gaseous Zr(SiMe3)Cl3, name: trichloro(trimethylsilyl)zirconium / ωB97M-V//ωB97X-D3(BJ) / proportion of Si 3p character in the vertically ionised molecular orbital 35 % / proportion of Zr 4d character in the vertically ionised molecular orbital 31 % / proportion of C 2p character in the vertically ionised molecular orbital 11 % / proportion of Zr 5s character in the vertically ionised molecular orbital 8 % / proportion of H 1s character in the vertically ionised molecular orbital 7 % / contribution from outside the free atoms' occupied shells to the orbital emptied by vertical ionisation 5 %
TiN(001)/m-HfO₂(010)/TiN(001) stack, O atom (bonded to 2 Hf at 1.96 to 1.99 Å and 1 Ti at 2.06 Å; 2.0 Å into the monoclinic HfO2(010) from the electrode's outer plane) in a stack / PBEsol ΔSCF on r²SCAN geometries (remark: atoms' shifts narrowly missed their lab check; one small model of the interface; the stack has a lower, rebuilt form; the oxide's binding energies are probably too high) / O 1s BE (vs. E_F, calibrated to one measured line) 531.03 eV
clean tungsten (110) surface, reaction iPrOH → C3H7O* + H* (by C-H scission; iPrOH = isopropanol), 1.13 nm² cell / r²SCAN+rVV10 (remark: not checked against measurements) / reaction energy from the separated reactants to the adsorbed products -1.98 eV
an adlayer of CN on Si-terminated tetragonal MoSi2(112), 1.24 nm² cell / r²SCAN+rVV10//rev-vdW-DF2 (remark: not checked against measurements; the surface itself rearranges; lies above a mixture of thinner and denser layers in rev-vdW-DF2; may be far too high, as forms that rebuild the surface were set aside) / average formation energy per adsorbate at a coverage of 12.9 nm⁻², relative to gas-phase CH₄, NH₃ and H₂ 3.21 eV
reactant complex of the gas-phase ligand exchange Ni(tmeda)Cl2 + SiH2Cl2 → NiH(tmeda)Cl + SiHCl3, triplet; tmeda: tetramethylethylenediamine / ωB97X-D3(BJ) / scissile Ni–Cl bond distance 2.25 Å / Mayer bond index of the Ni-Cl bond that the reaction cleaves 0.72 / scissile Si–H bond distance 1.47 Å / Mayer bond index of the Si-H bond that the reaction cleaves 0.94 / nickel–hydrogen distance for the bond that the reaction forms 4.08 Å / bond order (Mayer) of the Ni–H bond formed on going from reactants to products 0.00
interstitially incorporated Sb in amorphous Si₃N₄, Fermi level at mid-gap / PBEsol on r²SCAN geometries (remark: not checked against measurements; a learned potential made the glass; the guest binds to a flaw of the glass in some cells) / charge state with the lowest formation energy 1 e
Sc at the Σ5 (210)[001] symmetric tilt grain boundary in fcc Ir, substituting for Ir 1.9 Å from the boundary plane, one solute atom per 0.83 nm² / r²SCAN (remark: this method missed its lab check) / E_seg relative to a substitutional site in bulk Ir (negative if bound) -0.51 eV
gaseous SnH3(SiH3), name: trihydrido(silyl)tin / ωB97M-V//ωB97X-D3(BJ) / proportion of Si 3p character in the vertically ionised molecular orbital 37 % / proportion of Sn 5p character in the vertically ionised molecular orbital 33 % / proportion of H 1s character in the vertically ionised molecular orbital 23 % / contribution from outside the free atoms' occupied shells to the orbital emptied by vertical ionisation 5 % / root-mean-square orbital radius r_rms of the electron removed by vertical ionization 1.9 Å
carbon-doped penta-PdS₂ monolayer, carbon on the sulfur site, free-standing / r²SCAN+rVV10 (remark: such values missed their lab check) / (0/−1) thermodynamic transition level above the valence band edge 1.78 eV / (0/−1) thermodynamic transition level below the conduction band edge -0.35 eV / (0/-1) charge transition level relative to the vacuum level -3.97 eV
In-Ga-Zn oxide (amorphous, 2:3:1 metal atomic ratio), In atom (neighbours O at 2.16, 2.17, 2.20, 2.24, 2.37 and 2.46 Å; nearest metal In at 3.08 Å; 5.22 Å from the defect) at an O vacancy (charge +1; the missing O was bonded to 2 In and 2 Ga; nearest metals Ga at 1.9 Å, In at 2.0 Å, In at 2.6 Å, Ga at 2.7 Å and Zn at 3.0 Å) / HSE06 on r²SCAN geometries (remark: a learned potential made the glass; this form is never the stable one in HSE06) / s-orbital spin population in the atom's PAW sphere 0.001 electrons / n_p↑ − n_p↓ within the atomic PAW sphere 0.000 electrons / atomic d spin population ρ_d within the PAW radius 0.000 electrons
BiI3-type VBr₃ / optB88-vdW//rev-vdW-DF2 (remark: not checked against measurements; open d shells are described poorly without a U) / Gibbs formation energy at 200 °C under 1 bar Br₂, from solid V, harmonic phonons -0.913 eV/atom / Gibbs formation energy at 300 °C under 1 bar Br₂, from solid V, harmonic phonons -0.854 eV/atom / Gibbs formation energy at 400 °C under 1 bar Br₂, from solid V, harmonic phonons -0.796 eV/atom
Mo self-diffusion along the coincidence interface of Mo(110) with Ti-terminated TiN(111), matched at 14:13 surface cells, rotated by 0.8°, TiN strained by 0.2% and -2.7% / r²SCAN (remark: this method missed its lab check; an idealized interface) / energy of formation of a Mo vacancy 2.86 eV / SIA formation energy of Mo 4.85 eV
Si₃N₄(0001) (β phase, OH: 6.0 nm⁻², NH: 6.0 nm⁻²), N atom (in C8H25HfN4; bonded to 2 C and Hf; one of 3 alike) of reacted Hf(NMe2)4 (turned into C8H25HfN4 (with H from the slab, on O)), coverage 0.67 per nm² / PBEsol ΔSCF on r²SCAN+rVV10 geometries (remark: not checked against measurements; the surface is metastable, as it has a lower form; other products may be lower) / N 1s core-electron binding energy shift (ΔCEBE) relative to N coordinated by 2 C and one Hf in the free TDMAH molecule -0.13 eV
In-Ga-Zn oxide (amorphous, 1:1:2 metal atomic ratio), Zn atom (neighbours O at 1.91, 1.95, 2.00 and 2.05 Å; nearest metal Zn at 3.00 Å), defect-free, quenched sample 5 / r²SCAN ΔSCF (remark: not checked against measurements; a learned potential made the glass) / Zn 2p XPS binding energy shift vs. the mean over Zn atoms in the defect-free film -0.20 eV
the gas-phase dissociative ionization e⁻ + MoOCl → MoCl⁺ + O + 2 e⁻ / ωB97M-V//ωB97X-D3(BJ) (remark: not checked against measurements; unsure, as CCSD(T) disagrees) / thermodynamic threshold energy at 0 K 14.05 eV
amorphous GaZnO_x (Ga/Zn = 1/1), Zn atom (bonded to 5 O at 1.90 to 2.37 Å), defect-free, quenched sample 1 / r²SCAN with semicore states (remark: such values missed their lab check; a learned potential made the glass) / electric quadrupole interaction constant C_Q(⁶⁷Zn) -26.6 MHz
Sn(SiH₃)⁻ + SiH₃ channel of dissociative attachment to Sn(SiH₃)₂ in the gas phase / B2GP-PLYP-D3(BJ)//ωB97X-D3(BJ) (remark: not checked against measurements) / thermodynamic threshold energy at 0 K 0.76 eV
zinc-blende InSb (F-43m), Mg on In's site / r²SCAN+rVV10 with HSE06 band edges + a hydrogenic model with r²SCAN's band mass (remark: an unsure finite-size correction; spin-orbit coupling matters here, and is left out; this method missed its lab check) / (0/−1) thermodynamic transition level above the valence band edge 0.02 eV / (0/−1) thermodynamic transition level below the conduction band edge 0.34 eV [experiment: InSb (F-43m): defect level above the valence band = 0.0099 eV (for Mg, acceptor)]
monocation [Ga(CH₃N₅)₂(OH)₂(H₂O)₂]⁺ in water solution, octahedral, singlet, ligand bound by 2 ring N, protonated at ring N ×2; ligand, in any protonation state: 5-aminotetrazolate / ωB97M-V/SMD//B3LYP-D4 with 12 explicit outer waters (remark: a structure keeps a stray imaginary mode) / combined IAO charge of all outer-sphere H2O molecules 0.33 e
the gas-phase reaction ZnH(NEt2) → Zn + HNEt2 / transition-state theory on CCSD(T)//PBE0-D3(BJ) (remark: not checked against measurements) / log10 of the first-order rate coefficient at the high-pressure limit, in s⁻¹, at 200 °C -13.5 / log10 of the first-order rate coefficient at the high-pressure limit, in s⁻¹, at 300 °C -8.8 / log10 of the first-order rate coefficient at the high-pressure limit, in s⁻¹, at 400 °C -5.4
In-Ga-Zn oxide (amorphous, 4:2:3 metal atomic ratio), In atom (bonded to 5 O at 2.02 to 2.25 Å), defect-free, quenched sample 3 / r²SCAN (remark: such values missed their lab check, which had only other elements; a learned potential made the glass) / nuclear quadrupole interaction constant C_Q(¹¹⁵In) 209 MHz / asymmetry parameter of the nuclear quadrupole interaction 0.78
SiO₂(101) (α-cristobalite, single SiOH: 4.9 nm⁻²), Cl atom (bonded to Al; accepting 2 H bonds from O) of intact adsorbed AlMe2Cl, coverage 0.61 per nm² / r²SCAN ΔSCF on r²SCAN+rVV10 geometries (remark: not checked against measurements) / core-level Cl 2p3/2 binding-energy shift (relative to Cl bonded to Al in gaseous AlMe2Cl) -0.72 eV / initial-state part of the Cl 2p3/2 shift (relative to Cl bonded to Al in gaseous AlMe2Cl) 0.09 eV / final-state (screening) part of the Cl 2p3/2 shift (relative to Cl bonded to Al in gaseous AlMe2Cl) -0.81 eV
a free-standing (100) film of 12 cation layers cut from monoclinic (P21/c) HfO2, bare / one-shot HSE06 on r²SCAN+rVV10 orbitals and geometries (remark: not checked against measurements; the k-mesh can miss a band edge) / E_ea relative to the bulk conduction-band edge (mean of both sides) 2.90 eV
Cu (Fm3̄m), decohesion at a (111) layer of cadmium atoms substituting for copper, 4.52 Cd per nm² or 1 per 4 primitive cells of the plane, neutral cell, cut between atomic planes 2.06 Å apart / PBEsol on rescaled r²SCAN geometries (remark: not checked against measurements) / rigid ΔW_sep per Cd atom (doped minus pure crystal) -0.64 eV / σ_max of the rigid traction–separation curve (estimated at the r²SCAN peak position) 20.4 GPa / relative shift of the maximum traction from the pure-crystal value, estimated at the opening of maximum traction in r2SCAN -13.9 %